DFT results

At the N12 level, Hg₂Zn₃SeTe₄ (space group R3m, No. 160) shows a calculated band gap of 0.00 eV.

At the HSE06 hybrid DFT level, the (100) surface plane of CaFeSn₃ (space group I4mm, No. 107) (7.1 Å film) shows a calculated band gap of 0.00 eV.

At the HSE06 hybrid DFT level, the (010) surface plane of Ba₂HgAsSb (space group P2₁/m, No. 11) (4.7 Å film) shows a calculated band gap of 1.73 eV.

According to HSEsol+SOC, the (010) surface plane of ZrGe (space group Cmcm, No. 63) (20.1 Å film) has a calculated band gap of 0.00 eV. Experiment gives bulk ZrGe (Pnma) a band gap of 0 eV (metallic, no gap).

According to r2SCAN meta-GGA, the (001) surface of MgHgO2 (space group C2/c) (10.7 Å film) has a calculated band gap of 2.63 eV.

According to r²SCAN+D3(BJ), MgS2C2O6F6 (space group R-3) has a calculated band gap of 7.75 eV.

At the HSE06 hybrid DFT level, the (100) surface plane of Ca₂CdAsSb (space group Cmc2₁, No. 36) (6.6 Å film) shows a calculated band gap of 0.76 eV.

According to r2SCAN meta-GGA, the (110) surface of Mn2Ag2AsS6 (space group C2/m) (5.1 Å film) (remark: not the ground state) has a calculated band gap of 0.00 eV.

According to HISS, the (110) surface plane of WRu₃CoSi₅ (space group P4mm, No. 99) (8.2 Å film) has a calculated band gap of 0.00 eV.

According to DFT-LDA, a thin film exposing the (101̄0) face of IrPt₂ (about 12 Å thick ({211} on the underlying cubic axes)) has a calculated band gap of 0.00 eV.

According to r²SCAN+D3(BJ), NbWMoSe₆ (space group Cm, No. 8) has a calculated band gap of 0.00 eV.

According to HSE06 hybrid DFT, the (110) surface plane of Sr₂Ca₂In₂N (space group I4₁/amd, No. 141) (9.1 Å film) has a calculated band gap of 0.00 eV.

According to HSE06 hybrid DFT, the (001) surface plane of VMo₁₁ (space group Immm, No. 71) (19.8 Å film) has a calculated band gap of 0.00 eV.

According to HSE12+SOC, CdTe (space group P4₂/mnm, No. 136) has a calculated band gap of 1.60 eV. As measured, CdTe (zinc blende, F-43m) has a band gap of 1.5 eV.

At the r2SCAN meta-GGA level, the (110) surface plane of In₂SbBi (space group I4̄2d, No. 122) (9.4 Å film) shows a calculated band gap of 0.68 eV.

According to HSE06 hybrid DFT, the (100) surface plane of NaLiTe (space group P4/nmm, No. 129) (6.7 Å film) has a calculated band gap of 2.38 eV.

According to r²SCAN+SOC, the (100) surface plane of SrMnIrP₂ (space group I4̄m2, No. 119) (3.9 Å film) has a calculated band gap of 0.00 eV.

According to vdW-DF3-opt2, YSc₂InN (space group P4/mmm, No. 123) has a calculated band gap of 0.00 eV.

At the r2SCAN meta-GGA level, BaMg2Ge2 (space group I4/mmm) shows a calculated band gap of 0.00 eV.

According to HSE06 hybrid DFT, a thin film exposing the (100) face of PtZn₃ (about 8 Å thick, with Ni for the outermost Pt) has a calculated band gap of 0.00 eV.

At the HSE06 hybrid DFT level, a (001) film of ScZnIn2 (about 7 Å thick ({0001} on the underlying hexagonal axes), with Mg for the outermost In) shows a calculated band gap of 0.00 eV.

At the HSE06 hybrid DFT level, a thin film exposing the (101̄0) face of WTi₂O₆ (about 13 Å thick (on the ordered crystal's own axes), with Mo for the outermost Ti) shows a calculated band gap of 0.00 eV.

According to HSE06 hybrid DFT, Zr₄Cu₃AuAlGa₃ (space group R3m, No. 160) has a calculated band gap of 0.00 eV.

According to PBEsol+D3(BJ), the (010) surface plane of MgHg₂Te₃ (space group Imm2, No. 44) (20.6 Å film) has a calculated band gap of 0.62 eV.